First-principles data

| crystal | symmetry | system | method | result |
|---|---|---|---|---|
| trigonal HfSnS₄ | P3m1, #156 | under +1.5% shear between [11̄00] and [112̄0] | PET-OMAD-S+D3(BJ) (machine-learned potential) | energy relative to the unstrained cell 0.768 meV/atom; shear stress 0.781 GPa |
| t-HfO₂ | - | +2% strain applied along the [001] axis | PET-OMAD-S (machine-learned potential) | energy relative to the unstrained cell 3.637 meV/atom; uniaxial stress, positive in tension 5.147 GPa |
| tetragonal MgZnO₂ | P4/mmm, #123 | -1.5% equibiaxial strain in (001) | rigid-ion Morse (force field) | energy relative to the unstrained cell 4.708 meV/atom; mean in-plane stress, positive in tension -5.635 GPa |
| tetragonal PbTiO₃ | - | -2.4% equibiaxial strain in (001) | GGA-PBEsol | energy relative to the unstrained cell 3.739 meV/atom; mean in-plane stress, positive in tension -2.222 GPa |
| Fe6Ga2C | P4/mmm | -3.6% biaxial strain in the (100) plane | PET-OMat-S (machine-learned potential) | energy relative to the unstrained cell 30.60 meV/atom; mean in-plane stress, positive in tension -12.79 GPa |
| rhombohedral Al4C3 | R-3m | +3% uniaxial strain along [0001] | PBE+D3(BJ) | energy relative to the unstrained cell 11.37 meV/atom; uniaxial stress, positive in tension 10.07 GPa |
| aphthitalite (K₃NaS₂O₈) | - | +2.4% biaxial (101̄0) strain at constant perpendicular cell length | optB88-vdW | energy relative to the unstrained cell 4.953 meV/atom; mean in-plane stress, positive in tension 2.124 GPa |
| trigonal Sn₇Si | P3m1, #156 | +1.5% equibiaxial strain in (101̄0) | r2SCAN meta-GGA | energy relative to the unstrained cell 4.522 meV/atom; mean in-plane stress, positive in tension 1.380 GPa |
| orthorhombic Cd₃SSeTe | Imm2, #44 | +2% equibiaxial strain in (001) | PET-OMAD-S (machine-learned potential) | energy relative to the unstrained cell 3.292 meV/atom; mean in-plane stress, positive in tension 0.876 GPa |
| Cd2HgTe3 | P3m1 | +2.25% shear strain between [1-100] and [11-20] | r2SCAN meta-GGA | energy relative to the unstrained cell 0.915 meV/atom; shear stress 0.361 GPa |
| NbWMo2Se8 | Pmm2 | -1.6% biaxial strain in the (010) plane | PBE+D3(BJ) | energy relative to the unstrained cell 7.479 meV/atom; mean in-plane stress, positive in tension -3.715 GPa |
| TiMo3S8 | P-6m2 | -2% biaxial strain in the (0001) plane | r2SCAN+D3(BJ) | energy relative to the unstrained cell 13.21 meV/atom; mean in-plane stress, positive in tension -5.835 GPa |
| rhombohedral Co₃NiSi₈ | R3̄m, #166 | -2% equibiaxial strain in (0001) | GFN1-xTB (tight binding) | energy relative to the unstrained cell 7.795 meV/atom; mean in-plane stress, positive in tension -4.498 GPa |
| orthorhombic CrO₃ | Ama2, #40 | +1.6% biaxial (010) strain at constant perpendicular cell length | DFT-LDA | energy relative to the unstrained cell 1.856 meV/atom; mean in-plane stress, positive in tension 1.432 GPa |
| 39R-SiC | - | -1.5% equibiaxial strain in (112̄0) | EDIP (force field) | energy relative to the unstrained cell 7.221 meV/atom; mean in-plane stress, positive in tension -7.489 GPa |
| In2AlAs3 | P3m1 | -2.4% uniaxial strain along [11-20] | MACE-MPA-0 (machine-learned potential) | energy relative to the unstrained cell 3.247 meV/atom; uniaxial stress, positive in tension -1.599 GPa |
| hexagonal Ga₃NO₃ | P6₃/m, #176 | +2.4% biaxial (101̄0) strain at constant perpendicular cell length | PET-MAD-S 1.6 (machine-learned potential) | energy relative to the unstrained cell 15.06 meV/atom; mean in-plane stress, positive in tension 7.400 GPa |
| FeB-type ZrSi | - | -2.4% equibiaxial strain in (001) | PET-MAD-S 1.6 (machine-learned potential) | energy relative to the unstrained cell 19.34 meV/atom; mean in-plane stress, positive in tension -7.676 GPa |
| rhombohedral Al₄PAs₃ | R3m, #160 | -3% equibiaxial strain in (0001) | DFT-LDA | energy relative to the unstrained cell 21.82 meV/atom; mean in-plane stress, positive in tension -5.634 GPa |
| defect chalcopyrite HgAl₂Se₄ | - | +1.5% equibiaxial strain in (110) | GGA-PBEsol | energy relative to the unstrained cell 2.566 meV/atom; mean in-plane stress, positive in tension 1.094 GPa |
| BaSrHf2O6 | P4/mmm | -2% biaxial strain in the (100) plane | GGA-PBEsol | energy relative to the unstrained cell 15.61 meV/atom; mean in-plane stress, positive in tension -9.046 GPa |
| chalcopyrite CuInSe2 | I-42d | +2.25% shear strain between [100] and [001] | PET-OMat-S (machine-learned potential) | energy relative to the unstrained cell 1.173 meV/atom; shear stress 0.662 GPa |
| tetragonal ZrO₂ | P4₂/nmc, #137 | -2.4% equibiaxial strain in (110) | GGA-PBE | energy relative to the unstrained cell 17.10 meV/atom; mean in-plane stress, positive in tension -10.16 GPa |
| tetragonal TiCu | P4/nmm, #129 | -4.5% equibiaxial strain in (001) | PET-MAD-S 1.6 (machine-learned potential) | energy relative to the unstrained cell 29.12 meV/atom; mean in-plane stress, positive in tension -6.427 GPa |